Computed values

half-Heusler PdMgSb
functional: r2SCAN
formation energy from the elements: -0.67 eV atom⁻¹